DFT results

[rev-vdW-DF2] solid Cu(C7H10F6NO)2 (C7H10F6NO has SMILES CNC(C)CC([O-])(C(F)(F)F)C(F)(F)F), molecular crystal, space group P2/c, 2 formula units per primitive cell (remark: this method missed its lab check on differences between like compounds; melting and decomposition are ignored; this method overstates metal-organics' vapor pressures, on average over tenfold; this functional's sublimation energies depend on the pseudopotentials): log10 of the vapor pressure in Pa (25 °C) = -4.2, log10 of the vapor pressure in Pa (100 °C) = -0.1, log10 of the vapor pressure in Pa (150 °C) = 1.9, log10 of the vapor pressure in Pa (200 °C) = 3.4, sublimation temperature at a vapor pressure of 1 Torr = 431 K
[r2SCAN+rVV10//rev-vdW-DF2] solid Ga(C3H9As)I3 (C3H9As has SMILES C[As](C)C), molecular crystal, space group P-1 (remark: the same calculation in rev-vdW-DF2 missed its lab check on differences between like compounds; melting and decomposition are ignored): log10 of the vapor pressure in Pa (25 °C) = -2.6, log10 of the vapor pressure in Pa (100 °C) = 1.1, log10 of the vapor pressure in Pa (150 °C) = 2.9, log10 of the vapor pressure in Pa (200 °C) = 4.2, sublimation temperature at a vapor pressure of 1 Torr = 400 K